compound; symmetry; system; functional; remark; result
Ge₂Sb₂Se₅; #156; -; r2SCAN+rVV10; -; volume 24.6 Å^3/atom
ZnCu₂Al₂Te₆; #1; -; HSE06; -; density of states N(E) averaged over approximately E_F ± 0.4 eV 0.369 states/eV per atom
MgAg₂SnSe₄; #121; -; TASK; -; hole conductivity effective mass (directional harmonic mean) 0.406 m0
MoSnO₂; #156; -; rev-vdW-DF2; -; volume 13.6 Å^3/atom
ordered Cd₀.₅Hg₀.₅S; #33; -; B3LYP; -; theoretical energy band gap 1.55 eV
La2Rh4CoBi3; P-4m2; -; r²SCAN; -; net magnetization 0.25 μ_B/atom
Nb₄Ru₄CN₃; #38; -; HSE06; -; density of states N(E) averaged over approximately E_F ± 0.4 eV 0.353 states/eV per atom
C38H22; P21/c; at 2 GPa; LDA; -; m_e* 2.92 m0
Co₃PtNi₂; #156; -; HSE06; doubtful: it includes the strain energy of another functional's geometry; ΔH_f -0.09 eV/atom
C6H2Cl2O4; P21/c; at 6 GPa; r²SCAN; -; hole conductivity effective mass (directional harmonic mean) 2.077 m0
SbNS₂F₆; #12; at 4 GPa; HSE06+D3; -; theoretical direct gap E_g,dir 3.398 eV
Hf₄Fe₄Cu₂Rh₂AlIn₃; #42; (001) plane strained biaxially by +0.5%; r²SCAN; -; net magnetization 0.19 μ_B/atom
PtCuGaCd; #216; -; PBEsol; -; "density of states N(E) averaged over approximately E_F ± 0.2 eV 0.297 states/eV per atom; mean magnitude of the group velocity on the Fermi surface 10.94 10⁵ m/s; stiffness matrix element C11 143.8 GPa; stiffness matrix element C12 149.2 GPa; stiffness matrix element C44 21.76 GPa"
SrPdBr₆; #148; +1% [11̄00] uniaxial strain; DD-r2SCANH; -; theoretical direct gap E_g,dir 2.130 eV
Nb₆GaGe; #200; -; r²SCAN; -; density of states N(E) averaged over approximately E_F ± 0.2 eV 1.341 states/eV per atom
MnFe₃PtCo; #25; -; PBEsol; doubtful; ΔH_f -0.03 eV/atom
TaRuCoAl; #47; -; HSE06; -; ΔH_f -0.64 eV/atom
GdYP2; R-3m; +2.4% biaxial strain in the (0001) plane, other dimensions held; PBEsol; -; net magnetization 1.74 μ_B/atom
CaAg₂Se₂; #164; -; PBEsol+D3(BJ); -; m_e* 0.09 m0
UAg2Si2; I4/mmm; -; r²SCAN; -; net magnetization 0.00 μ_B/atom
Hf3NbO8; P-4m2; -; PET-OMat-S (machine-learned potential); -; volume 11.2 Å^3/atom
Sr₃SiS; #221; -; PBEsol+SOC; -; volume 33.7 Å^3/atom
Ba₂SeH₂; #139; +0.8% [100] uniaxial strain; r²SCAN; -; theoretical direct gap E_g,dir 2.485 eV
CaRhCl₆; #148; +2.25% [0001]/[112̄0] shear strain; r²SCAN; -; "mean NN distance 2.376 angstrom; smallest first-neighbour distance of rhodium 2.322 angstrom; longest center-to-vertex distance in the Rh coordination polyhedron 2.327 angstrom"